Computed values

Formula  Space group  System  Functional  Remark  Result
Cr3Si-type trimolybdenum silicide  -  W replacing Mo, 16.7% W  r2SCAN  -  density of states within about 0.4 eV of the Fermi level 0.435 states/eV per atom
ordered MgSn0.5Ge0.5O3  #146  neutral Ge vacancy, 40-atom cell  PBE+D3(BJ)  -  net spin moment of the cell 4 μB; largest spin moment on one atom 0.613 μB
ordered Al0.6Ga0.4P0.6As0.4  #8  neutral Al-on-Ga antisite (next to 3 As and 1 P), 30-atom cell  HSE06@PBE  -  theoretical gap between filled and empty levels 1.961 eV
In2CO(11-20)  #187  7.7 Å film  PET-OMAD-S (machine-learned potential)  -  surface energy 0.81 J/m2
In6P4SbAs  #21  neutral In vacancy (next to 4 P), 24-atom cell, from the pure elements  LAK  doubtful: it includes the strain energy of another functional's geometry  defect formation energy 4.61 eV
Nb6AsP5  #44  -  SevenNet-l3i5 (machine-learned potential)  -  energy of formation -0.94 eV/atom
ordered MgSe0.75Te0.25  #156  neutral Te vacancy, 32-atom cell, from the pure elements  r2SCAN  doubtful: it includes the strain energy of another functional's geometry  defect formation energy 3.50 eV
1T-vanadium ditelluride  -  freestanding sheet, 1 layer  PBE+D3(BJ)  -  cleavage energy 0.63 J/m2